Calculated properties

Fe on the Ni site (FeNi) (site 3 of 4) in tetragonal Ni<sub>9</sub>MoTi<sub>2</sub> (space group #123) (1/36 substitution) was studied in r2SCAN, where its density of electronic states g(E) within roughly 0.4 eV on either side of the Fermi level equals 0.932 states/eV per atom. Within PET-OMat-S (machine-learned potential), cubic BiPdSe (space group #198) is found to have a V/N of 23 Å³ per atom. Ni substituting for Mn in MnAl (space group P4/mmm) (25% Ni) was studied in LDA, where its density of electronic states g(E) within roughly 0.4 eV on either side of the Fermi level equals 0.810 states/eV per atom, its spin polarisation near the Fermi level equals -58.55 %, its total spin magnetic moment of the cell equals 4.471 μ_B and its largest local magnetic moment (spin contribution) equals 1.476 μ_B. Within HSE06, neutral antisite Ga on the Sb sublattice (GaSb) (site 2 of 2) in monoclinic Ga<sub>5</sub>P<sub>2</sub>AsSb<sub>2</sub> (space group #5) (supercell size: 30 atoms) is found to have a theoretical widest band gap in the vicinity of the Fermi level of 0.453 eV and a theoretical E<sub>LUMO</sub> − E<sub>HOMO</sub> of 0.000 eV. Within r2SCAN, the (1 1 0) face of tetragonal Ag<sub>2</sub>Y<sub>3</sub>La (space group #123) (10.1 Å slab) is found to have a density of electronic states g(E) within roughly 0.2 eV on either side of the Fermi level of 1.054 states/eV per atom. Within rVV10, an atomically thin sheet of orthorhombic GeAs<sub>2</sub> (space group #55) (1-layer) is found to have an ionization potential of 5.2 eV. Within r2SCAN, Ir2NiGe4 (space group C2/m) is found to have a shortest interatomic contact of 2.376 Å. The (10-10) face of hexagonal AlLa<sub>6</sub>Sb<sub>2</sub> (space group #189) (22.0 Å slab) was studied in HSE12, where its theoretical band gap equals 0.0 eV. Within PET-OMat-S (machine-learned potential), tetragonal AuMg<sub>2</sub>BaSi (space group #107) is found to have a V/N of 25 Å³ per atom. tetragonal Pt<sub>3</sub>Si (space group #140) was studied in HSE12s, where its V/N equals 15 Å³ per atom. The (010) surface of PtPd2Cu (space group Cmcm) (7.7 Å film) was studied in r2SCAN, where its mean distance to the closest neighbouring atom equals 2.638 Å, its vertical distance between the film's topmost and bottommost nuclei equals 5.816 Å and its shortest interatomic contact equals 2.585 Å. Ga on the In site (GaIn) (11-fold site) in hexagonal In<sub>4</sub>Ni<sub>2</sub>Sc<sub>3</sub> (space group #174) (1/12 substitution) was studied in r2SCAN, where its density of electronic states g(E) within roughly 0.4 eV on either side of the Fermi level equals 0.373 states/eV per atom. A neutral In-on-Ag antisite (site 3 of 10) in Ag10In3SnSb2 (space group Pm) (32-atom cell) was studied in r2SCAN, where its density of electronic states g(E) within roughly 0.4 eV on either side of the Fermi level equals 0.302 states/eV per atom. A neutral Hf vacancy (6-fold site) in Hf5IrGa2 (space group Fmmm) (32-atom cell, from the pure elements) was studied in r2SCAN, where its formation energy E<sub>f</sub> equals 2.6 eV. A (101) film of Sr3Co2O4Cl2 (about 8 Å thick, with Fe for the outermost Co) was studied in GAM, where its density of electronic states g(E) within roughly 0.2 eV on either side of the Fermi level equals 0.358 states/eV per atom, its spin polarisation near the Fermi level equals -81.91 % and its largest local magnetic moment (spin contribution) equals 3.413 μ_B. tetragonal AlPt<sub>3</sub> (space group #127) was studied in vdW-DF-cx, where its density of electronic states g(E) within roughly 0.4 eV on either side of the Fermi level equals 0.547 states/eV per atom. monoclinic Be<sub>2</sub>CdSe<sub>3</sub> (space group #9) was studied in MS0, where its electron effective mass m* equals 0.24 m_e. Within HSEsol+SOC, the (0001) face of rhombohedral Mo<sub>5</sub>Ta<sub>2</sub> (space group #166) (19.3 Å slab) is found to have a work function φ of 4.0 eV. The (11-20) face of trigonal ThNa<sub>2</sub>P<sub>2</sub> (space group #164) (10.9 Å slab) was studied in r2SCAN, where its E<sub>vac</sub> − E<sub>CBM</sub> equals 2.5 eV. Within HSE06, a neutral Ta-on-Nb antisite (site 3 of 4) in TaNb7P8 (space group Cmm2) (32-atom cell) is found to have a density of electronic states g(E) within roughly 0.4 eV on either side of the Fermi level of 0.143 states/eV per atom. Within HSE06, the (0 1 0) face of monoclinic In<sub>4</sub>BaSb<sub>2</sub> (space group #12) (10.2 Å slab) is found to have a density of electronic states g(E) within roughly 0.2 eV on either side of the Fermi level of 0.272 states/eV per atom. The (0 1 0) face of monoclinic Bi<sub>3</sub>AsSe<sub>3</sub> (space group #11) (10.5 Å slab) was studied in r2SCAN, where its mean distance to the closest neighbouring atom equals 2.733 Å, its vertical distance between the film's topmost and bottommost nuclei equals 8.394 Å and its shortest interatomic contact equals 2.545 Å. An atomically thin sheet of orthorhombic LaI<sub>3</sub> (space group #63) (1-layer) was studied in HSE06+D3(BJ), where its E<sub>vac</sub> − E<sub>CBM</sub> equals 3.6 eV. Al substituting for Cd (site 1 of 3) in Cd4S3Se (space group Pmn21) (1 in 16) was studied in LDA, where its theoretical widest band gap in the vicinity of the Fermi level equals 0.771 eV and its theoretical E<sub>LUMO</sub> − E<sub>HOMO</sub> equals 0.000 eV. The (1 0 0) face of orthorhombic TaBa<sub>2</sub>RbO<sub>5</sub> (space group #71) (8.1 Å slab) was studied in r2SCAN, where its E<sub>vac</sub> − E<sub>CBM</sub> equals 0.7 eV. Vanadium on the In site (6-fold site) in tetragonal In<sub>3</sub>S<sub>4</sub> (space group #141) (1/12 substitution) was studied in HSE06 (remark: doubtful: the k-mesh, or the interpolation on it, may be too coarse), where its total spin magnetic moment of the cell equals 1.873 μ_B. BiCrF6 (space group R-3) was studied in r2SCAN-L, where its theoretical widest band gap in the vicinity of the Fermi level equals 2.493 eV and its theoretical E<sub>LUMO</sub> − E<sub>HOMO</sub> equals 2.493 eV. A neutral Se-on-S antisite (site 2 of 2) in WMo3S4Se4 (space group P-6m2) (36-atom cell, from the pure elements) was studied in r2SCAN+D3(BJ), where its formation energy E<sub>f</sub> equals 0.4 eV. Within HISS, the neutral O vacancy (VO) (site 1 of 7) in monoclinic Zr<sub>6</sub>Ba<sub>2</sub>O<sub>13</sub> (space group #12) (supercell size: 42 atoms) is found to have a density of electronic states g(E) within roughly 0.4 eV on either side of the Fermi level of 0.072 states/eV per atom. Sn2Ge2SeTe3 (space group Pm) was studied in rev-vdW-DF2, where its V/N equals 29 Å³ per atom. Within r2SCAN, Se on the Te site (SeTe) (site 2 of 2) in tetragonal In<sub>4</sub>SbTe<sub>3</sub> (space group #139) (1/12 substitution) is found to have a density of electronic states g(E) within roughly 0.4 eV on either side of the Fermi level of 0.332 states/eV per atom. Within SCAN+rVV10, Ir2Ag3PtNi2Al8 (space group Amm2) is found to have a density of electronic states g(E) within roughly 0.4 eV on either side of the Fermi level of 0.295 states/eV per atom.